Computed values

## Sr3Cu4O8 in P21/c
r2SCAN+U results
average volume per atom: 13.7 Å³ per atom

## Rb2KAg9Au6 in P6/mmm
r²SCAN results
formation energy per atom: -0.12 eV per atom

## MgCoMnF6 in #102
r2SCAN+U results
net magnetization: 0.00 Bohr magnetons per atom

## rhombohedral perovskite BiAlO3
r²SCAN results
high-frequency dielectric constant: 5.47
frequency of the softest optical mode at the Brillouin-zone center: 76 cm⁻¹
highest zone-centre phonon wavenumber with the longitudinal-optical (LO) correction: 743 cm⁻¹